First-principles data

CuHfSi [No. 62], relaxed using the r2SCAN functional, b the shortest axis and c the longest | r2SCAN + SOC + Boltzmann transport with a constant mean free path (remark: the same calculation in r2SCAN missed its lab check) | single-band carrier concentration at 295 K from the absolute value of the mean R$_H$: 2.23 ×10²² cm⁻³ | Hall mobility per nanometre of carrier mean free path (T = 295 K): 1.49 cm²/(V s)
amorphous In$_2$O$_3$ with one O atom replaced by N, mean of the values at the individual sites | DD-PBE0 (remark: a learned potential made the glass; not checked against measurements, and a related check on crystals missed; the sites that gave a value needn't be typical) | incorporation energy of ½N$_2$ into the O vacancy (initial charge 0, final charge -1, Fermi energy at the CBM, negative if exothermic): 0.86 eV | incorporation energy of ½N$_2$ into the O vacancy (initial charge +2, final charge -1, Fermi energy at the CBM, negative if exothermic): 1.39 eV
wurtzite GaN, Ga-site As (AsGa), net magnetization 0 μB (q = +2), 1 μB (q = +1) | DFT (r2SCAN) (remark: one charge is never the lowest (negative U); such energies were too low in their lab check) | vertical defect-to-conduction-band transition energy, initial charge +1: 1.33 eV | vertical optical emission energy, defect to valence band, charge +1 before capture: 1.03 eV
transition state of the second step of aqueous silicon–nitrogen bond cleavage by OH⁻ in the silicon nitride model compound Si(NHSiH$_3$)$_2$(OH)–NHSiH$_3$, 3 further explicit waters, etchant at 1 mol/L, associative path; at this point: H transfer | B3LYP-D4/C-PCM | r(Si–N_leaving): 1.953 Å | modulus of the imaginary frequency ω$_i$: 1063 cm-1
polar orthorhombic (Pca21) ZrO2 with Y on 12.5% of the cation sites and Ta on 12.5% of the cation sites, stress-free, one quasi-random Zr24Y4Ta4O64 cell, single domain, axis 1 the long one and 3 along the polarization as counted from fluorite | DFT (LDA) (remark: not checked against measurements) | stiffness matrix element C44: 84 GPa | stiffness matrix element C55: 88 GPa | stiffness matrix element C66: 125 GPa
MoP [No. 187], substrate-free layer, 0.56 nm thick, parallel to the (10$\bar{1}$0) plane, 4 atomic planes, top and bottom surfaces differ, upper one terminated by P | DFT (r2SCAN) | DOS at E$_F$: 0.455 states/(eV atom)
oxygen vacancy in amorphous In–Ga–Zn–O (In:Ga:Zn = 1:3:2), S6 (168-atom structural model) | HISS + transition-state theory with r2SCAN prefactors (remark: a learned potential made the glass; not checked against measurements) | log10 of the defect diffusivity in cm²/s, charge +2, 100 °C: -28.1 | log10 of the defect diffusivity in cm²/s, charge +2, 200 °C: -22.7 | log10 of the defect diffusivity in cm²/s, charge +2, 300 °C: -19.2 | log10 of the defect diffusivity in cm²/s, charge +2, 400 °C: -16.7
TiSi [No. 62], 0.2 at% Si above stoichiometry | r2SCAN + transition-state theory with r2SCAN vibrations (remark: this method missed its lab check on diffusion in compounds; leaves out a mechanism that could be faster; a lower path may exist) | diffusion activation energy Q of Si in the c direction at 300 °C (net atomic transport, not tracer): 2.93 eV | log10 D_Si (cm²/s) at 100 °C, ∥ c, net transport, not tracer: -44.9 | log10 D_Si (cm²/s) at 300 °C, ∥ c, net transport, not tracer: -31.1 | log10 D_Si (cm²/s) at 400 °C, ∥ c, net transport, not tracer: -27.3 | D$_0$,c(Si), net-transport diffusivity, not tracer: 4e-06 cm²/s | c-axis diffusion activation volume of Si for net transport, not tracer diffusion: 1.46 atomic volumes
aqueous cleavage of the Si-Ge bond of SiH-Ge at a corner of a ten-atom cage cut from silicon and capped with H, as on a (111) face, with Si elsewhere (a cluster model of SiGe) by OH⁻, 3 extra explicit H2O, [etchant] = 1 M, direct route, no adduct | B3LYP-D4/C-PCM (remark: this method missed its lab check; ωB97M-V's barriers for Ge and SiGe are far above those from measured etch rates) | free-energy increase ΔG at 25 °C between the two states identified by ωB97M-V as setting the barrier: 65.9 kJ mol⁻¹
gas-phase reaction Ga(nPr)3 → GaH(nPr)2 + propene | CCSD(T)//PBE0-D3(BJ) (remark: not checked against measurements) | reaction enthalpy at 298 K: 104.5 kJ mol⁻¹
c-Si, complex formed by Zn on a lattice site and C on a lattice site (ZnSi–CSi), net magnetization 2 μB (q = 0), 1 μB (q = -1) | hybrid DFT (HSE06) (remark: the spin is unsure; such barriers missed their lab check, and real ones can be far lower) | electron capture barrier from Marcus theory (initial charge state 0): 0.67 eV | Marcus activation energy for hole capture by the defect in charge state -1: 0.06 eV
amorphous In-Ga-Zn oxide (In:Ga:Zn = 3:1:2), In atom (with a share of the trapped electrons; neighbours O at 2.18, 2.18, 2.25, 2.38 and 2.52 Å; nearest metal Zn at 3.23 Å; 5.09 Å from the defect) at interstitial H (charge -1; as a hydroxyl; nearest metals Ga at 2.5 Å, In at 2.8 Å, Zn at 2.8 Å, Zn at 3.2 Å and Ga at 3.3 Å) | r2SCAN ΔSCF (remark: not checked against measurements; a learned potential made the glass; it may ionize in a larger cell; metals trap two of the electrons, and in HSE06 such forms are almost never as stable as charge +1; without the cell's charged background, about 0.2 eV higher per unit of positive charge) | In 3d BE shift vs. mean In BE of the defect-free film: -0.60 eV
product complex of the gas-phase ligand exchange AlH(CH3)2 + AlH3 → AlH2(CH3) + AlH2(CH3), spin-zero state | PW6B95-D3(BJ)//ωB97X-D3(BJ) (remark: not checked against measurements) | relative enthalpy at 298 K (vs. separated reactants): -151.1 kJ mol⁻¹
wurtzite AlN, complex formed by Al-site Si and Al-site Ge (SiAl–GeAl), most stable geometry for each charge state | DD-r2SCAN (remark: not checked against measurements) | ΔV$_{rel}$ (q = -2, E$_F$ = E$_V$): 11.6 Å^3 | ΔV$_{rel}$ (q = -2, E$_F$ = E$_C$): -2.4 Å^3 | ∂E^f/∂ε$_{biax}$, (001) plane, tensile ε > 0, q = -2, E$_F$ = VBM: -286 meV/% | strain derivative of the defect formation energy for uniaxial stress along [100] (tensile strain positive), charge state -2, E$_F$ at the VBM, minimum over defect orientations: -116 meV/% | max. dE_f/dε over orientations (uniaxial stress ∥ [100], tensile ε > 0, q = -2, E$_F$ = E$_{VBM}$): -75 meV/%
N vacancy near the pseudomorphic Al$_{0.25}$Ga$_{0.75}$N/GaN(0001) interface, 3.5 Å into the Al0.25Ga0.75N from interface 1, the Ga face, (0001), of GaN against Al0.25Ga0.75N, at a site bonded to 1 Al + 3 Ga, Fermi level at the VBM of GaN, against N2 molecules | HISS (remark: one site in one model; not checked against measurements) | E^f (q = +3): -0.73 eV | E^f (q = +2): 0.42 eV | E^f (q = +1): 1.37 eV | E^f (q = 0): 5.13 eV | E^f (q = -1): 9.04 eV
cleavage of the Si–O bond in the Ga silicate model cluster Si(OH)$_3$-OGa(OH)$_2$(H$_2$O) by aqueous HF, explicit solvation by 3 further H2O, 1 mol dm⁻³ etchant, by an associative mechanism | ωB97M-V/SMD//B3LYP-D4 (remark: this method missed its lab check; includes the metal's uptake of water; the metal may hold too few waters; forms with a further bridge, which can be much lower, were left out) | relative Gibbs energy of the post-reaction complex (25 °C, separated reactants as zero): -9.1 kJ mol⁻¹